First-principles data

Q: What does HSE06 give for CuPtTaO6 (space group P42nm)?
A: The theoretical band gap is 1.5 eV.

Q: What does r2SCAN+rVV10 give for monoclinic C₁₆H₁₄O₆Zn (space group P2₁)?
A: The electrons per atom (filled shells, Zn 3d) is 10, the band centre from the valence band top (filled shells, Zn 3d) is -4.99 eV, the electrons per atom (filled shells, H 1s) is 0.7, the band centre from the valence band top (filled shells, H 1s) is -6.03 eV, the electrons per atom (filled shells, C 2p) is 2.7 and the band centre from the valence band top (filled shells, C 2p) is -5.08 eV.

Task: estimate the r2SCAN+rVV10 result for rhombohedral Li₂ScInCl₆ (space group R-3).
Answer: field gradient Vzz (Cl) 4.29 ×10²¹ V/m², field gradient's asymmetry (Cl) 0.28, quadrupole coupling size (Cl) 8.47 MHz and highest NQR line (Cl) 4.29 MHz

Q: What does r2SCAN+rVV10 give for Tl3BSe3 (space group P21/m)?
A: The hole mass (at 18° from c) is 0.32 m_e, the hole mass (along b) is 0.48 m_e and the hole mass (at 18° from the normal to the bc plane) is 1.8 m_e.

Q: What does r2SCAN give for Ti4C3Sb (space group P63/mmc)?
A: The reflectance (450 nm) is 44 %, the reflectance (550 nm) is 46 %, the reflectance (633 nm) is 52 % and the reflectance (650 nm) is 53 %.

Q: What does r2SCAN give for tetragonal AuGeAs₂ (space group I-42d)?
A: The states at the Fermi level is 0.40 per eV per atom.

Task: estimate the r2SCAN result for monoclinic Co₂Ni₄Zn (space group C2/m).
Answer: nearest neighbours (Co–Co) 2.40 Å, nearest neighbours (Co–Ni) 2.41 Å and nearest neighbours (Ni–Zn) 2.47 Å

Q: What does r2SCAN give for tetragonal BaPd₂Si₄ (space group I4/mmm)?
A: The width of hyperbolic range is 0.00 eV and the mean interband ε2 from 800 to 2500 nm is 37.

Q: What does r2SCAN give for triclinic Fr₂Np₃O₈(TeO₃)₂ (space group P-1)?
A: The electron density of states mass is 11 m_e, the effective density of conduction states at 300 K is 9.8e+20 per cm³, the distance to the next conduction band of its spin is 0.00 eV, the hole density of states mass is 20 m_e, the effective density of valence states at 300 K is 2.3e+21 per cm³ and the distance to the next valence band of its spin is 0.10 eV.

Task: estimate the r2SCAN result for trigonal HfZr₂N₃ (space group P-3m1).
Answer: mean Bader charge (Hf) 2.12 e, mean Bader charge (Zr) 1.93 e and mean Bader charge (N) -1.99 e

Task: estimate the r2SCAN+U result for rhombohedral SrLa₃Mn₃CrO₁₂ (space group R3).
Answer: electrons per atom (filled shells, La 5d) 1.1, band centre from the valence band top (filled shells, La 5d) -4.19 eV, electrons per atom (filled shells, La 4f) 0.2, band centre from the valence band top (filled shells, La 4f) -3.26 eV, electrons per atom (filled shells, Mn 3d) 4.9 and band centre from the valence band top (filled shells, Mn 3d) -4.49 eV

Q: What does r2SCAN give for orthorhombic Sc₂Cu₂Ga₃ (space group Cmcm)?
A: The volume is 17 Å³ per atom.

Q: What does r2SCAN+U give for triclinic Sc₂V₃O₈ (space group P-1)?
A: The shear modulus is 76.5 GPa, the Young's modulus is 202 GPa, the Poisson ratio is 0.32, the density is 4.34 g/cm³, the hydrostatic bulk modulus is 187 GPa and the universal anisotropy index is 0.47.

Q: What does r2SCAN give for TaPd3Au2 (space group Cmmm)?
A: The shear modulus is 69.6 GPa, the Young's modulus is 186 GPa, the Poisson ratio is 0.34, the density is 15.5 g/cm³, the hydrostatic bulk modulus is 192 GPa and the universal anisotropy index is 0.42.

Q: What does r2SCAN+rVV10 give for orthorhombic (NH₄)₂BeF₄ (space group Pnma)?
A: The distance to the next valence band is 0.00 eV.

Q: What does r2SCAN give for Ca3CrN3 (space group Cmcm)?
A: The net moment is 0.0 μB per atom.